Simulation summary

With r2SCAN meta-GGA, we obtain for orthorhombic TiV3B4 [Pmm2] an average imaginary part of the interband relative permittivity (800–2500 nm) of 37.